Calculated properties

transition-state theory on optB88-vdW//r2SCAN+rVV10 gives bis(ethylcyclopentadienyl)ruthenium adsorbed on a full inhibitor layer of acetylacetone (enol) (bound by Hacac → C5H7O2* + ½ H2; 3.4 per nm²), less one molecule per cell, on TiN (100), bare (1.78 nm² cell, gas at 10 Pa) (remark: not checked against measurements; its electronic state is in doubt; with estimated vibrations) a log10 of the equilibrium fractional coverage by the intact molecule, ignoring reactions (250 °C) of -7.6.

transition-state theory on ωB97M-V//r2SCAN+rVV10 predicts that bis(ethylcyclopentadienyl)ruthenium adsorbed on a full inhibitor layer of acetylacetone (enol) (bound by Hacac + NH2* → C5H7O2* + NH3; 3.4 per nm²) on NH2/NH-terminated amorphous Si3N4 (4.3 NH2/nm², 4.3 NH/nm²) (1.16 nm² cell, gas at 10 Pa) (remark: not checked against measurements; one patch of a glass that a learned potential made; the slab has a lower form; with estimated vibrations) has a log10 of the equilibrium fractional coverage by the intact molecule, ignoring reactions (250 °C) of -6.6.